Crystal  Space group  Case  Method  Result
SnAlTi4C2  P-6m2  neutral Ti antisite on the Sn site, 32-atom supercell  AM05  N(E) within ~0.4 eV of EF 0.571 states/eV per atom
Cu10MoV  C2/m  -  MACE-MPA-0 (machine-learned potential)  incompressibility 133 GPa